Computed values

DFT-PBEsol gives zinc diarsenide (P-3m1) (remark: doubtful) a density of states within about 0.4 eV of the Fermi level of 0.386 states/eV per atom. DFT-PBEsol gives La6InAgZn4 (I4/mmm) (uniaxially strained by +1.2% along [001]) a volume of 26.1 Å³/atom. DFT-PBEsol predicts that YMo5 (P4/mmm) (using the ScMo5 cell parameters) has a phonon-limited resistivity at 300 K of 11.6 μΩ cm. DFT-r2SCAN predicts that Y4BNS2 (P2/m) has a formation energy of -1.75 eV/atom. SOGGA11 gives ZrVPb (I4/mmm) a volume of 21.1 Å³/atom. RPA@r2SCAN predicts that Sc2HfIr2 (P-3m1) has a formation energy of -0.87 eV/atom. DFT-PBEsol gives Ti2VC2Si (P-6m2) a density of states within about 0.4 eV of the Fermi level of 0.419 states/eV per atom, a shear modulus (Hill average) of 140.8 GPa, a Young's modulus (Hill average) of 345.9 GPa, an elastic constant C11 of 365.3 GPa, an elastic constant C12 of 117.5 GPa and an elastic constant C13 of 143.8 GPa. MACE-MPA-0+D3(BJ) (machine-learned potential) predicts that InGaSeTe (P3m1) has a formation energy of -0.40 eV/atom. DFT-r2SCAN predicts that LiAgGa2S4 (I-42m) ((001)-plane biaxial strain: +2.4%) (remark: without LO-TO splitting) has a highest zone-center phonon frequency of 389 cm-1. DFT-PBEsol predicts that sodium hexafluorohafnate (P-62m) has a static dielectric constant of 10.1. MACE-MPA-0 (machine-learned potential) predicts that VRuCuZn (F-43m) (remark: without LO-TO splitting) has a highest zone-center phonon frequency of 193 cm-1. DFT-PBEsol predicts that LaIr3Rh2 (P6/mmm) has a formation energy of -0.29 eV/atom. DFT-r2SCAN gives ordered Sn0.6Ge0.4 (Imm2) (at 0.5 GPa) (remark: without LO-TO splitting) a highest zone-center phonon frequency of 236 cm-1. DFT-HSE06 predicts that MgHg2ZnS4 (R3m) has a lattice constant a of 4.052 Å, a lattice constant c of 39.76 Å, a density of 5.454 g/cm³ and a mean distance to the nearest neighbour of 2.442 Å. DFT-HSE06 gives A15 Ta3Au (Pm-3n) (-0.5% uniaxial strain along [001]) (remark: without LO-TO splitting) a highest zone-center phonon frequency of 253 cm-1. DFT-PBEsol gives TiAu3 (P4/mmm) (remark: without LO-TO splitting) a highest zone-center phonon frequency of 248 cm-1.